DFT results

| Formula | Symmetry | Theory | Width of hyperbolic range [eV] | Mean interband ε2 from 800 to 2500 nm |
|---|---|---|---|---|
| Ca2RhIn6 | P-3m1 | DFT (r2SCAN) | 0.00 | 55 |
| MgPtCu2 | I-4m2 | DFT (r2SCAN) | 0.00 | 25 |